At the r2SCAN on r2SCAN+rVV10 geometries level, a C atom (in C11H20O2; bonded to 4 C; C-C 1.52 to 1.54 Å) of reacted 2,2,6,6-tetramethyl-3,5-heptanedione (enol) (inserted into a surface Si-N bond) on a-Si3N4 surface at coverages of 4.3 nm⁻² for NH2 and 4.3 nm⁻² for NH (adsorbed at a surface density of 0.43 × 10¹⁴ per cm²) (remark: one small patch, and a learned potential made the glass; the surface is metastable, as it has a lower form; other products may be lower) shows a ground-state q_Bader(C) of 0.12 e, a Bader atomic charge q(C) in the core-hole final state, hole charge counted of -0.99 e and a Bader electrons gained by the adsorbate upon core-hole creation (overestimates the charge transfer) of 0.11. According to r2SCAN on r2SCAN+rVV10 geometries, a C atom (in a molecule with no bond to the surface; bonded to 3 H and C; one of 2 alike) of intact adsorbed SiHMe(OEt)2 on (101) face of alpha-cristobalite SiO2 carrying 4.9 hydroxyls per square nanometre as single silanols (adsorbed at a surface density of 0.61 × 10¹⁴ per cm²) has a ground-state q_Bader(C) of 0.00 e, a Bader atomic charge q(C) in the core-hole final state, hole charge counted of -1.10 e, a Bader electrons gained by the adsorbate upon core-hole creation (overestimates the charge transfer) of 0.05 and a spread of initial-state C 1s binding-energy shifts over like sites (maximum minus minimum) of 0.05 eV. According to r2SCAN on r2SCAN+rVV10 geometries, a C atom (in C3NiO3; bonded to O and Ni, and to Hf of the surface) of the adsorbed product of the step Ni(CO)4 → Ni(CO)3* + CO on hydroxylated (-111) face of monoclinic-phase HfO2 bearing 2.3 terminal and 2.3 bridging OH groups per square nanometer (adsorbed at a surface density of 0.76 × 10¹⁴ per cm²) (remark: the product may have lower forms; less sure, as electrons probably drifted into a level that the hole pulls down) has a Bader atomic charge q(C) in the core-hole final state, hole charge counted of 0.38 e and a Bader electrons gained by the adsorbate upon core-hole creation (overestimates the charge transfer) of 0.23.